Computed values

Interstitial Ni at the core of the basal 90° Shockley partial dislocation with C core atoms in carborundum (P6$_{3}$mc, no. 186) (4H polytype, Burgers vector 1/3⟨1-100⟩, line along ⟨11-20⟩, glide plane (0001), core structure: glide set, with the single-period reconstruction, one defect per 12.3 Å of line) was studied in r2SCAN meta-GGA (remark: not checked against measurements), where its charge transition level ε(+1/0) in the bulk, relative to the VBM equals 0.23 eV.